Calculated properties

formula & space group & system & theory & remark & result \\
\hline
Ru & No. 194 & in shear on (0001) along [1-100], other stresses relaxed & r2SCAN meta-GGA & - & Cauchy shear stress at 17.5% shear strain 10.1 GPa \\
c-BP & - & Ru atom occupying a B lattice site (RuB), charge +1, no free-carrier scattering & r²SCAN + T-matrix and Boltzmann transport & this method missed its lab check on dopants that give free carriers & lattice thermal conductivity κ$_L$ (300 K, 1e17 defects/cm³) 465 W/(m·K); phonon heat conductivity for 1 × 10¹⁸ defects per cubic centimetre at 300 K 426 W/(m·K); phonon thermal conductivity at 300 K and a defect density of 1 × 10¹⁹ cm⁻³ 317 W/(m·K); 300 K lattice thermal conductivity at a defect density of 1E20 cm-3 147 W/(m·K); κ$_L$ at 300 K with 1 × 10²¹ defects/cm³ 44.3 W/(m·K) \\
inward diffusion of O at the Al-terminated RuAl(100) surface & - & 1.4 O atoms/nm², from its most stable site on the surface to that up to 2.15 Å deep & BEEF-vdW + harmonic transition-state theory on rescaled rev-vdW-DF2 geometries and vibrations & not checked against measurements & base-10 logarithm of the rate constant in s⁻¹ at 200 °C -32.0; base-10 logarithm of the rate constant in s⁻¹ at 300 °C -24.3; base-10 logarithm of the rate constant in s⁻¹ at 400 °C -18.8 \\
a-InZnO (In:Zn = 1:3) & - & O atom (bonded to 2 In and 2 Zn; to 3 In and 2 Zn without the defect; 2.78 Å from the defect) at an O vacancy (charge +2; the missing O was bonded to 1 In and 3 Zn; nearest metals Zn at 2.0 Å, Zn at 2.3 Å, In at 2.6 Å, Zn at 2.7 Å and Zn at 3.3 Å) & r2SCAN meta-GGA & such values missed their lab check; a learned potential made the glass & ¹⁷O QCC (C_Q) 2.53 MHz; electric-field-gradient (EFG) asymmetry η 0.11 \\
cerium-doped ZrO$_2$ in the polar Pca2_1 phase, Ce on 6.25% of cation sites & - & stress-free, one quasi-random Zr30Ce2O64 cell, uniform polarization reversal through the tetragonal structure & r²SCAN+rVV10 & this method missed its lab check; real films switch at far lower fields & intrinsic coercive field from the maximum slope of the switching path, forward 8.9 MV/cm; theoretical intrinsic coercivity from the steepest slope of the polarization-reversal path, backward 8.6 MV/cm \\
clean Mo(110) & - & reaction Mo(NMe2)4 → C8H23MoN4* + H* (by C-H scission; Mo(NMe2)4 = tetrakis(dimethylamido)molybdenum) at a full inhibitor layer of butanethiol (bound by BuSH → C4H9S* + ½ H2; 5.9 per nm²), less one molecule per cell,, 1.54 nm² cell & r²SCAN+rVV10 & not checked against measurements; a product has no bond to the surface, and might desorb & ΔE, separated reactants → adsorbed products 0.51 eV \\
rutile TiO$_2$ & - & (101) film strained 25% of the way to the lattice of WO2, space group P1, the ideal rutile cell's axes, single domain at 0 K and fixed strain & r²SCAN+rVV10 with PBEsol's Born charges and ε∞ & this method missed its lab check; its symmetry isn't settled; undoped rutile TiO2 comes out much too soft & smallest principal value of the zero-frequency dielectric tensor 199; intermediate principal static dielectric constant 259; largest eigenvalue of the static dielectric tensor 499 \\
Si & - & Se substitutional (SeSi), net spin 1 μB at charge +1 and 0 μB at charge 0 & HSE06 hybrid DFT & such values missed their lab check & energy released on relaxing charge state +1 from the equilibrium geometry of charge state 0 to its own 0.02 eV; Huang–Rhys factor in charge state +1, starting from the geometry of charge state 0 0.53; effective mode energy in charge state +1, one-dimensional +1/0 configuration coordinate 37 meV; energy released on relaxing charge state 0 from the equilibrium geometry of charge state +1 to its own 0.02 eV; Huang–Rhys factor in charge state 0, starting from the geometry of charge state +1 0.52; effective mode energy in charge state 0, one-dimensional +1/0 configuration coordinate 37 meV \\